According to PBEsol on HSE06 geometries, the V_N-V_Ga associate in wurtzite GaN (charge +3, spin 3/2, about Cs symmetry, nucleus: Ga with 4 N at 1.93 to 1.95 Å, 1.94 Å from the atom with the most spin, mean of 2 alike) (remark: a state with opposed spins is lower; the ground state is unsure; the isotropic part lacks core polarization) has an isotropic hf interaction constant a of ⁶⁹Ga of -28.4 MHz and a dipolar hyperfine coupling T(⁶⁹Ga) (A∥ = A_iso + 2T) of -0.59 MHz.